Calculated properties

ordered Hf₀.₃Ti₀.₇O₂ in P2/c by HSE06 (remark: without LO-TO splitting) -> highest optical phonon frequency at Γ 870 cm-1
Hf2B2Bi in P-6m2 by r2SCAN, with independent particles -> extinction coefficient k of the film at 365 nm 2.41, 365 nm refractive index (RI) of the film 2.61
Al₂C₃Y₂ in R3̄m, temperature: 600, bands: hse06, doping: 20 by Boltzmann transport in two models of scattering (r2SCAN's bands fitted to HSE06's, with spin-orbit coupling) -> two-signed thermopower at 600 K -44 μV/K
P-phase NaNbO₃ in Pbcm by r²SCAN -> ρ_calc 4.59 g/cm³, energy relative to competing phases -50 meV/atom, atomisation energy per atom 5.95 eV per atom [expt.: density 4.55 g/cm³ (orthorhombic)]
BaCu2O2 in I41/amd by r2SCAN+U -> ρ_calc 5.99 g/cm³, energy relative to competing phases -43 meV/atom
HgTe₃Zn₂ in Cc by HSE06 -> Δn at 248 nm (HSE06 bands) 0.243, index of refraction at λ = 248 nm (HSE06) 3.12
Hf3Zr3N8 in Pmmn by HSE06 -> theoretical minimum direct energy gap 0.78 eV, ρ_calc 9.12 g/cm³, energy relative to competing phases 30 meV/atom
Fe3Co2Rh3 in R-3m by r²SCAN -> volume 12.8 Å^3/atom